Simulation summary

KBeCrS3 [Cmcm] by DFT (r2SCAN) -> distance to the next valence band of its spin 0.01 eV
Pd3Au2In2 [R-3m] by DFT (r2SCAN) -> electrons per atom (filled shells, Pd 4d) 9.4, band centre from the Fermi level (filled shells, Pd 4d) -2.81 eV, electrons per atom (filled shells, Au 5d) 9.7, band centre from the Fermi level (filled shells, Au 5d) -4.51 eV, electrons per atom (filled shells, In 5s) 1.2, band centre from the Fermi level (filled shells, In 5s) -6.11 eV
Rb2CoBr2F2 [C2/m] by r2SCAN+U+rVV10 shifted to the HSE06 gap -> onset of direct absorption at 1 per μm 5.26 eV, calculated onset above band gap 0.55 eV, onset of direct absorption at 10 per μm 5.92 eV, direct absorption at 589 nm 0.00 per μm, efficiency of an ideal solar cell 0.5 μm thick by direct absorption 0.0 %
CaCoRuSi2 [I-4m2] by DFT (r2SCAN) -> volume 15.9 Å³/atom
Cr2AsSe [P-6m2] by DFT (r2SCAN) -> absorption of a small sphere in water (400 to 700 nm) 15 μm²/μm³, absorption of a small sphere in water (700 to 1350 nm) 8.1 μm²/μm³
YRh4CuSn2 [R-3m] by DFT (r2SCAN) -> states at Fermi level with spin-orbit coupling 0.35 per eV per atom
BaTe3S6 [Cmc2_1] by r2SCAN+rVV10 -> electrons per atom (filled shells, Ba 5p) 6.0, band centre from the valence band top (filled shells, Ba 5p) -12.95 eV, electrons per atom (filled shells, Te 5s) 1.9, band centre from the valence band top (filled shells, Te 5s) -11.78 eV, electrons per atom (filled shells, Te 5p) 3.3, electrons per atom (filled shells, S 3p) 4.7
YbZrSi2O7 [C2] by hybrid DFT (HSE06) -> calculated band gap 1.99 eV
Cu2MgV2O8 [C2/m] by DFT (r2SCAN) -> distance to the next valence band of its spin 0.13 eV
YCuZnSi2 [I-4m2] by DFT (r2SCAN) -> states at the Fermi level per eV per atom of its element (Y 4d) 0.51, states at the Fermi level per eV per atom of its element (Cu 3d) 0.081, states at the Fermi level per eV per atom of its element (Zn 3d) 0.014, states at the Fermi level per eV per atom of its element (Si 3p) 0.20
Mg2Al [P-62m] by DFT (r2SCAN) -> width of hyperbolic range 0.00 eV, mean interband ε2 from 800 to 2500 nm 56
Mg9In4 [I4/m] by DFT (r2SCAN) -> states at the Fermi level 0.37 per eV per atom
TlSbTeSe [R3m] by r2SCAN+rVV10 -> electron density of states mass 0.11 m_e, effective density of conduction states at 300 K 8.5e+17 per cm³, distance to the next conduction band 0.81 eV, hole mass 0.14 m_e, hole density of states mass 0.12 m_e, effective density of valence states at 300 K 1e+18 per cm³
YCoTeO6 [P-31c] by r2SCAN+U shifted to the HSE06 gap -> refractive index at 589 nm (across c) 2.06, refractive index at 589 nm (along c) 1.97
RbKI2 [R-3m] by r2SCAN+rVV10 -> mean Bader basin volume (Rb) 30.5 Å³, mean Bader basin volume (K) 23.2 Å³, mean Bader basin volume (I) 63.8 Å³
Sr4GeSi3 [Pmm2] by DFT (r2SCAN) -> elastic constant (C44) 30.3 GPa, elastic constant (C55) 28.1 GPa, elastic constant (C66) 48.3 GPa